Simulation summary

* CCl₃F [No. 61]: r2SCAN+rVV10 enthalpy of formation -0.72 eV/atom
* AgCu₂InF₈ [No. 82]: r2SCAN meta-GGA enthalpy of formation -1.97 eV/atom
* Ca₅Sn₄ [No. 12]: r2SCAN meta-GGA enthalpy of formation -0.73 eV/atom
* La5Ge5Si2 [C2/m]: r2SCAN meta-GGA enthalpy of formation -0.83 eV/atom